DFT results

formula; symmetry; theory; result
RbNaZn2As2; P-3m1; r²SCAN+D4; calculated direct band gap 0.850 eV
tetragonal ZrHf2Ru3; P4/mmm; DFT-PBEsol; "DOS within ~0.2 eV of E_F 0.253 states/eV per atom; Hill shear modulus 96.06 GPa; Young's modulus E in the Hill approximation 249.7 GPa; elastic stiffness constant C11 379.2 GPa; elastic stiffness constant C12 118.9 GPa; elastic stiffness constant C13 122.6 GPa"